crystal; space group; system; method; result; observed
TiRu₃Ta₂; P3̄m1, no. 164; -; MACE-MPA-0 (machine-learned potential); B_0 213 GPa; -
ZB InP; -; uniaxial strain ∥ [111]: +2.4%; DFT (PBEsol); "orientationally averaged effective hole mass (harmonic average) 0.094 m0; Voigt–Reuss–Hill shear modulus 31.92 GPa; E_Hill 81.80 GPa; total energy per atom referenced to zero strain 4.807 meV per atom; tension-positive uniaxial stress 2.538 GPa"; unstrained InP (F-43m): hole mass 0.64 m_e, shear modulus 33 GPa, Young's modulus 89 GPa